formula; space group; case; theory; remark; WF [eV]
AlB2As3; I-4m2; (100) surface, 5.3 Å film; DFT-PBEsol; -; 4.89
Rh2Co3(10-11); R-3m, #166; film 6.7 angstroms in thickness; DFT-PBEsol; -; 4.76
W6Mo(001); I4/mmm, #139; film 11.0 angstroms in thickness; WC; -; 3.69
TiVCrMn; P4mm; (110) surface, 4.1 Å film; DFT-PBEsol; -; 4.34
Mg3Au2Ag2(11-20); R-3m, #166; film 9.2 angstroms in thickness; DFT-HSE06; -; 4.13
Pd2CuIn(11-20); P3m1, #156; film 5.8 angstroms in thickness; DFT-PBEsol; -; 4.46
WCr(001); Imma, #74; film 12.8 angstroms in thickness; BLYP; -; 4.10
BaSrPt(11-20); P3m1, #156; film 4.4 angstroms in thickness; DFT-PBEsol; doubtful: this method may have relaxed the cell to another structure than the given one; 2.34